Calculated properties

crystal & space group & theory & remark & formation energy [eV per atom] \\
\hline
indium gallium aluminum phosphide (InGa$_3$Al$_2$P$_6$) & C2 & r²SCAN & - & -0.56 \\
VNbZr$_2$O$_8$F$_2$ & Cm & GGA-PBEsol & - & -3.05 \\
Ti2Pd2Ag & P4/mbm & HSE & doubtful: it includes the strain energy of another functional's geometry & -0.44 \\
intermetallic Ti$_3$MoRh & Cmcm & r2SCAN+SOC & doubtful: it includes the strain energy of another functional's geometry & -0.45 \\
intermetallic HfZn$_2$Ga$_2$ & Cmcm & GGA-PBEsol & - & -0.31 \\
intermetallic FeAuZn & P4/nmm & r2SCAN+rVV10 & doubtful: it includes the strain energy of another functional's geometry & -0.06 \\
intermetallic BaMg$_6$Au$_4$ & P$\bar{6}$m2 & PET-OMAD-S (machine-learned potential) & - & -0.53 \\
potassium sodium yttrium chloride (K$_2$NaYCl$_6$) & R$\bar{3}$ & WC & - & -2.15 \\